At the DFT (r2SCAN) level, a (110)-oriented surface of orthorhombic Y3TaO7 (C222_1) (outermost layer O, subsurface O, O and O, from the bulk band edges) shows an ionisation energy of 7.10 eV.